hybrid DFT (HSE06) run on monoclinic InGaZnO₄ [No. 10], Fᵢ center, ordered cation arrangement, net magnetization 3 μB (q = +2), 2 μB (q = +1), local-minimum rather than ground-state structure for q = +1 (remark: the same atoms are lower as another defect; such values missed their lab check) finished: accepting-mode phonon energy ħΩ for charge state +2, along the +2/+1 configuration coordinate = 22 meV, relaxation energy in charge state +1, from the equilibrium geometry of charge state +2 = 1.27 eV, Huang-Rhys parameter for charge state +1, from the relaxed geometry of charge state +2 = 37, accepting-mode phonon energy ħΩ for charge state +1, along the +2/+1 configuration coordinate = 30 meV
LAK on r2SCAN geometries run on SnO2 (P42/mnm) with Mo on 4.17% of the Sn sites (1.1×10²¹ cm⁻³), periodic array of neutral dopants, at the undoped r2SCAN lattice, no spin-orbit coupling (remark: not checked against measurements) finished: mean energy of the second-lowest minority-spin Mo d level in the conduction band (above the valence band edge) = 4.73 eV, bottom of the second-lowest minority-spin Mo d level in the conduction band (above the valence band edge) = 4.44 eV, top of the second-lowest minority-spin Mo d level in the conduction band (above the valence band edge) = 4.86 eV, filling of the second-lowest minority-spin Mo d level in the conduction band = 0.0 %, share on Mo of the second-lowest minority-spin Mo d level in the conduction band = 60 %
RPBE//rev-vdW-DF2 run on Ru(0001) with adsorbed Ru(PF₃) (remark: the same calculation in rev-vdW-DF2 missed its lab check; a bond is so stretched that an adsorbate may be little more than its pieces; a ligand is bound by another atom than usual) finished: formation energy ΔEf with respect to solid ruthenium and gaseous HF, PH₃ and H₂ = -0.86 eV
a collision-limit estimate on ωB97M-V//PBE0-D3(BJ) run on the gas-phase reaction [SnF2]2 → 2 SnF2 (remark: not checked against measurements) finished: log10 of the upper limit to the high-pressure-limit rate constant (s⁻¹) at 200 °C = 0.6, log10 of the upper limit to the high-pressure-limit rate constant (s⁻¹) at 300 °C = 3.7, log10 of the upper limit to the high-pressure-limit rate constant (s⁻¹) at 400 °C = 5.8
HSE06-D3//r2SCAN+rVV10 run on (3-aminopropyl)triethoxysilane adsorbed on amorphous SiO2 with 2.1 OSiMe3 and 2.1 OH per nm², molecular adsorbate, areal density 0.69 nm⁻² (remark: not checked against measurements; distant slab atoms move, so it may depend on the cell's size; one small patch, and a learned potential made the glass; the surface is metastable, as it has a lower form) finished: ΔE_ads (negative means binding) = -1.28 eV
RPBE run on Si dangling bond back-bonded to two Si and one O near the interface of the HfO₂/SiO₂/Si(001) stack, 0.6 Å into the Si from interface 1, the upper (001) face of Si against SiO2, total charge 0, reaction: Si-Cl + H2O → Si-OH + HCl (remark: one path at one site in one model; the bonds that change differ from those named; not checked against measurements) finished: ETS − EIS = 0.54 eV, reverse energy barrier = 3.55 eV, EFS − EIS = -3.01 eV
r2SCAN + T-matrix and Boltzmann transport run on m-ZrO₂, Sn_Zr center, charge q = 0, n_def = 1×10²⁰ cm⁻³ (remark: this method missed its lab check; the host's anharmonic force constants fit less well than usual) finished: mean inverse phonon lifetime at 1.5 THz from defect-induced force-constant changes alone = 1.7 ns⁻¹, mean inverse phonon lifetime at 2 THz from defect-induced force-constant changes alone = 6.5 ns⁻¹, mean inverse phonon lifetime at 3 THz from defect-induced force-constant changes alone = 48 ns⁻¹, mean inverse phonon lifetime at 4 THz from defect-induced force-constant changes alone = 30 ns⁻¹, mean inverse phonon lifetime at 6 THz from defect-induced force-constant changes alone = 22 ns⁻¹, mean inverse phonon lifetime at 8 THz from defect-induced force-constant changes alone = 33 ns⁻¹
DFT (r2SCAN) run on H_i near the Al₂O₃/GaN(0001) interface, interface 2: amorphous Al₂O₃ on the (0001̄) N-terminated face of GaN, site 2.0 Å into the Al₂O₃, bonded to 1 O at q = +1, to 2 Al at q = -1 (remark: one site in one model; its depth differs with its charge; the same calculation in HSE06 missed its lab check) finished: Fermi level position above the GaN VBM where the stable charge state changes between +1 and -1 = 1.93 eV
binary-encounter-Bethe (BEB) theory on Hartree-Fock orbitals with an ωB97M-V threshold run on gaseous Mo(MeCp)2, name: bis(methylcyclopentadienyl)molybdenum (remark: not checked against measurements; Hartree-Fock's electronic state may differ from DFT's) finished: total electron-impact ionization cross section at 50 eV = 31.2 Å², total electron-impact ionization cross section at 70 eV = 32.8 Å², total electron-impact ionization cross section at 100 eV = 31.8 Å², total electron-impact ionization cross section at 200 eV = 25.0 Å², total electron-impact ionization cross section at 500 eV = 14.6 Å², total electron-impact ionization cross section at 1000 eV = 8.86 Å²
transition-state theory on ωB97M-V//r2SCAN+rVV10 run on amorphous Al2O3 with 7.2 OH per nm², reaction [C2F3O2]* + Mo(CO)6 → [C2F3O2]Mo(CO)5* + CO at a full inhibitor layer of CF3COOH (bound by CF3COOH + OH* → C2O2F3* + H2O; 3.6 per nm²), less one molecule per cell,, 1.11 nm² cell, gas at 10 Pa (remark: not checked against measurements; one patch of a glass that a learned potential made; the slab has a lower form; with estimated vibrations) finished: log₁₀ of the net reaction rate per surface site (s⁻¹) at 150 °C, side reactions ignored = -4.9, log₁₀ of the net reaction rate per surface site (s⁻¹) at 250 °C, side reactions ignored = -3.6, log₁₀ of the net reaction rate per surface site (s⁻¹) at 350 °C, side reactions ignored = -3.0
transition-state theory on optB88-vdW//r2SCAN+rVV10 run on amorphous Si3N4 with 4.3 NH2 and 4.3 NH per nm², Mo(CO)6 adsorbed on a full inhibitor layer of benzotriazole (bound by benzotriazole + NH2* → C6H4N3* + NH3; 3.4 per nm²), 1.16 nm² cell (remark: not checked against measurements; one patch of a glass that a learned potential made; the slab has a lower form; with estimated vibrations) finished: activation energy for molecular desorption from the Arrhenius equation at 250 °C = 0.69 eV, log10 of the molecular desorption rate constant in s⁻¹ at 150 °C = 8.1, log10 of the molecular desorption rate constant in s⁻¹ at 250 °C = 9.7, log10 of the molecular desorption rate constant in s⁻¹ at 350 °C = 10.8
PBEsol ΔSCF on r2SCAN+rVV10 geometries run on bare m-HfO₂(1̄11) surface, C atom (in C4H12NSi; bonded to N and 3 C) of reacted SiH2(NHtBu)2 (split into C4H12NSi (on Hf and O) and C4H10N (on Hf)), at a coverage of 0.76/nm² (remark: its lab check passed, but had no case like this; other products may be lower) finished: C 1s core-level binding energy (CLBE, from the surface's pre-adsorption vacuum level, aligned to one measured peak) = 292.02 eV
r2SCAN on r2SCAN+rVV10 geometries run on clean (110) surface of RuAl, surface Ru atom (bonded to H, 6 Al and 4 Ru; level with the adsorbate-free surface's top heavy atom) beside reacted Si(OEt)4 (split into C6H15O3Si (on Al and Ru) and C2H5O (on Al and Ru)), at a coverage of 1.00/nm² (remark: other products may be lower) finished: net Bader charge of the ruthenium atom in the ground state = -1.68 e, net Bader charge of the core-ionized ruthenium atom, core-hole charge included = -1.52 e
DLPNO-CCSD(T)/CBS//B3LYP-D4 plus ωB97M-V/SMD solvation run on Ge–Ge oxidation by H₂O₂(aq) in the GeH₂(GeH₃)-GeH₃ cluster model of Ge, 3 extra explicit waters, c(etchant) = 1 mol/L, oxidation in one step (remark: this method missed its lab check) finished: Gibbs energy change ΔG for forming the prereaction complex from the separated reactants at 25 °C = 31.6 kJ mol⁻¹, Gibbs energy of the transition state relative to the separated reactants (2 Ge-O bonds form, Ge-Ge breaks, O-O breaks and 4 H transfers, 25 °C) = 159.8 kJ/mol, free energy of the product complex with respect to the isolated reactants at 25 °C = -328.4 kJ mol⁻¹
DFT (r2SCAN) run on Cu at the coincidence-site interface joining Mo(001) to TiN(001), solute on an Mo site 1.8 Å from the interface, one per 0.79 nm², 8:9 cell match, 45° rotation, TiN strain -0.7% and -0.7% (remark: not checked against measurements; an idealized interface, with no sites tried inside the TiN) finished: solute segregation energy, referenced to a substitutional site in bulk Mo (negative values favour segregation) = -2.33 eV
rev-vdW-DF2 run on N₂ adsorbate on the silicon-terminated (112) face of tetragonal-phase WSi₂ finished: internal N-N bond length of the adsorbate = 1.10 Å